Simulation summary

According to RPBE, a (110) slab of WMo4 (#87) (4.9 Å film) (remark: doubtful: it includes the strain energy of another functional's geometry) has a surface energy of 3.11 J/m².

According to HSE06, La2YScO6 (#146) (remark: doubtful: it includes the strain energy of another functional's geometry) has an energy relative to the composition-weighted average of Y3ScO6 and La3ScO6 in their R3 forms of -43.92 meV/atom.

At the r2SCAN+rVV10 level, the point defect Ni_Li in chalcopyrite LiInTe2 (1 in 8) shows a cell spin magnetic moment of 1 μB and a largest atomic spin magnetic moment of 0.826 μB.

According to LDA, Ta2NbIr (#225) has an electronic density of states near the Fermi level (within about 0.4 eV) of 0.554 states/eV per atom.

At the MS2 level, Si substituting for As (site 2 of 2) in CrAsBr (R3m) (6.25% Si) shows a cell spin magnetic moment of 33 μB and a largest atomic spin magnetic moment of 2.641 μB.

At the PBE level, the point defect Se_N (site 1 of 4) in alpha-Si3N4 (1 in 16) shows a lattice constant a of 8.036 angstrom, a lattice parameter c of 5.714 angstrom, an average of the 3 shortest interatomic distances from the doping site of 2.286 angstrom and a relative change in mean atomic volume of 5.255 %.

According to SCAN, the point defect Ti_Y in Y2Ge2O7 (#12) (1 in 6) has a cell spin magnetic moment of 1 μB and a largest atomic spin magnetic moment of 0.880 μB.

According to PBE, Fe5Co (#164) (under -0.8% of biaxial strain in the (0001) plane ({111} on the underlying cubic axes)) has an electronic density of states near the Fermi level (within about 0.4 eV) of 1.539 states/eV per atom, a spin polarisation near the Fermi level of 4.45 % and a largest atomic spin magnetic moment of 2.064 μB.

At the r²SCAN level, CaMg2N2 (#164) shows an ε(0) of 15.6.

According to PBE, the neutral point defect V_Ga (next to 2 As and 2 P) in Ga2Al3P3As2 (#8) (30-atom cell) (remark: doubtful: the moment doesn't fit the electron count, so bands are partly filled on this k-mesh) has a cell spin magnetic moment of 1.37 μB and a largest atomic spin magnetic moment of 0.192 μB.

At the EAM (force field) level, a (110) slab of CoPdNi (#107) (7.3 Å film) shows a surface energy of 1.77 J/m².

According to PBE+SOC, a (101) film of RuNi (about 8 Å thick ({111} on the underlying cubic axes), with Al for the outermost Ni) has a workfunction of 4.58 eV.

At the LDA level, the (10-10) surface of SmTe (P63/mmc) (7.6 Å film) shows a ⟨dNN⟩ of 3.109 angstrom, a film thickness measured between the outermost atomic centers of 6.169 angstrom and a closest atom–atom distance of 3.093 angstrom.

According to PBE, a (0001) slab of D019 Mg3Sn (5.1 Å film) has a workfunction of 3.43 eV.

According to WC, the (100) surface of Ba2Ni5Ge4 (C2/m) (5.4 Å film) has a workfunction of 2.69 eV.

According to PBE, a (110) slab of FePt2Ni (#123) (5.8 Å film) has a surface energy of 2.07 J/m².